Computed values

1. 2H-tungsten(IV) selenide, Pb_W center: r²SCAN+rVV10 (remark: this charge state isn't settled) Bader charge of the Pb atom (defect charge 0) 0.98 e
2. hafnium dioxide (space group Pca2₁, No. 29), Pb_Hf center: r²SCAN Bader charge of the Pb atom (defect charge 0) 2.22 e, Bader charge of the Pb atom (defect charge -2) 1.43 e